* MgAg<sub>6</sub>Al<sub>2</sub> intermetallic [Immm], (3 1 0)-oriented surface: the study of adsorption in HSE06+D4 (starting from r2SCAN's structures) HSE06+D4 adsorption energy of oxygen 0.15 eV
* Hf<sub>2</sub>Nb<sub>4</sub>Ge<sub>6</sub>Sb<sub>5</sub>Te [P4/nmm]: DFT (r2SCAN) density ρ 8.69 g cm⁻³, ΔE vs. competing phases 2 meV per atom, cohesive energy per atom 4.72 eV atom⁻¹, density of states at the Fermi level 0.20 per eV per atom
* MnSi<sub>2</sub>O<sub>6</sub> [P-1]: r2SCAN+U+rVV10 largest atomic magnetic moment 2.49 Bohr magnetons, saturation magnetic polarisation J<sub>s</sub> 0.00 T, min(E<sub>non</sub>-FM) − E<sub>FM</sub> -20 meV per magnetic atom
* zinc chromite (ZnCr<sub>2</sub>O<sub>4</sub>) [Fd-3m]: DFT (r2SCAN) density ρ 5.39 g cm⁻³, ΔE vs. competing phases -58 meV per atom, cohesive energy per atom 5.11 eV atom⁻¹; vs measured: density = 5.29 g/cm³ (298 K)
* Ag<sub>2</sub>MgSiS<sub>4</sub>(0 0 1) [I-42m]: DFT (r2SCAN) (remark: on (001), nearest to Ag and S) r²SCAN barrier height E<sub>b</sub> for dissociative chemisorption of gaseous H<sub>2</sub> 1.36 eV, adsorption energy ΔE<sub>ads</sub> of H<sub>2</sub> dissociated into neighboring fragments, calculated with r2SCAN 1.30 eV, E<sub>TS</sub>(H<sub>2</sub> dissociation, r²SCAN) 1.36 eV
* barium metatantalate (BaTa<sub>2</sub>O<sub>6</sub>) [P4/mmm]: DFT (r2SCAN) calculated VBM–CBM gap 2.69 eV; vs measured: BaTa2O6 (orthorhombic): band gap = 4.1 eV
* LaYGe2O7 [Imma]: DFT (r2SCAN) magnetic moment 0.00 μB per atom
* Y6Mg5Si4 [Immm]: DFT (r2SCAN) compression modulus 56 GPa
* Zr<sub>7</sub>W<sub>2</sub>Ge<sub>2</sub>C<sub>8</sub>(0001) [P6<sub>3</sub>/mmc]: DFT (LDA) WF 5.67 eV
* barium arsenide (Ba<sub>2</sub>As) [P-3m1]: r2SCAN+rVV10 calculated VBM–CBM gap 0.00 eV
* Li<sub>3</sub>Sb(OH)<sub>6</sub>Cl<sub>2</sub>(1 1 0) [C2]: r2SCAN+rVV10 γ<sub>surf</sub> 0.29 J m-2
* Ru<sub>2</sub>Ir<sub>2</sub>Si<sub>3</sub>P(1 0 0) [P2<sub>1</sub>/c]: DFT (r2SCAN) γ<sub>surf</sub> 1.74 J m-2
* H<sub>6</sub>SiC<sub>2</sub>P<sub>2</sub>O<sub>6</sub> [R-3]: r2SCAN+rVV10 shear modulus of elasticity 22 GPa, modulus of elasticity 49 GPa
* TiWO4 [P21/c]: DFT (r2SCAN) magnetic moment 0.00 μB per atom
* palladium tantalum oxide (PdTa<sub>2</sub>O<sub>7</sub>) [C2/c]: DFT (r2SCAN) mean atomic volume 11.5 A^3/atom
* Ti<sub>4</sub>W<sub>5</sub>Re<sub>3</sub>Au<sub>3</sub> intermetallic [I4mm]: DFT (r2SCAN) ΔE<sub>f</sub> -0.25 eV atom⁻¹
* Cs3KLi2(PO4)2 [P21/m]: DFT (r2SCAN) density ρ 3.80 g cm⁻³, ΔE vs. competing phases 20 meV per atom, cohesive energy per atom 4.66 eV atom⁻¹
* KBiSe2 [R-3m]: DFT (r2SCAN) density ρ 5.51 g cm⁻³, ΔE vs. competing phases -59 meV per atom, cohesive energy per atom 2.97 eV atom⁻¹
* yttrium bismuth titanium oxide (Y<sub>3</sub>BiTi<sub>4</sub>O<sub>14</sub>) [C2/c]: DFT (PBEsol) shear modulus of elasticity 95 GPa, modulus of elasticity 245 GPa
* Ni19OsO20 [P-1]: r2SCAN+U ΔE<sub>f</sub> -1.11 eV atom⁻¹
* BCuPt2(010) surface [Cmcm]: DFT (r2SCAN) WF 5.76 eV
* sodium tetrasilicate (Na<sub>2</sub>Si<sub>4</sub>O<sub>9</sub>) [P6<sub>3</sub>/m]: r2SCAN+rVV10 density ρ 3.02 g cm⁻³, ΔE vs. competing phases 42 meV per atom, cohesive energy per atom 5.98 eV atom⁻¹; vs measured: Na2Si4O9 (ertixiite, cubic): density = 2.35 g/cm³
* CaY<sub>3</sub>MgInSe<sub>8</sub>(0 1 0) [Pmn2<sub>1</sub>]: r2SCAN+rVV10 ionization potential 6.05 eV
* PZT 75/25 (Pb<sub>4</sub>Zr<sub>3</sub>TiO<sub>12</sub>) [Pm], (0 1 0)-oriented surface: band alignment in G0W0 (on r2SCAN's bands) (remark: from the mean of two faces 1.9 eV apart) G0W0 ionization potential 7.02 eV, E<sub>vac</sub> − E<sub>CBM</sub> (G0W0, most stable face) 2.82 eV
* Ba<sub>3</sub>SnSi<sub>2</sub>O<sub>8</sub> [P-3m1]: DFT (r2SCAN) magnetic moment 0.00 μB per atom
* Ca<sub>2</sub>In<sub>2</sub>As<sub>2</sub>Te [P6<sub>3</sub>/mmc]: r2SCAN+rVV10 ΔE<sub>f</sub> -1.08 eV atom⁻¹
* calcium magnesium cadmium oxide (Ca<sub>3</sub>MgCdO<sub>5</sub>) [Cm]: hybrid DFT (HSE06) calculated minimum vertical gap between the valence and conduction bands 4.51 eV
* La<sub>3</sub>GaHf<sub>5</sub>Se<sub>3</sub>S<sub>10</sub> [C2/m]: DFT (r2SCAN) elongation of the Wulff shape 1.17, surface area fraction of the dominant form on the equilibrium crystal shape 90 %
* Zr<sub>3</sub>Si<sub>3</sub>TeSe<sub>2</sub> [Cmm2]: r2SCAN+rVV10, for its lowest face specific surface energy 0.26 J m-2, work function 4.87 eV
* zirconium lead carbide (Zr<sub>3</sub>Pb<sub>2</sub>C<sub>2</sub>) [R-3m], (0001)-oriented surface: DFT (r2SCAN) γ<sub>surf</sub> 0.25 J m-2
* In<sub>3</sub>AsSe<sub>3</sub> [R3m]: derived from a search for surface states (r2SCAN+rVV10) (remark: a learned potential puts a cut that couldn't be used 0.09 J/m² lower) fraction of the bulk semilocal band gap retained at the surface 0.00 %
* Tl4In3AlS8 [Cc]: derived from a search for surface states (r2SCAN+rVV10) fraction of the bulk semilocal band gap retained at the surface 100 %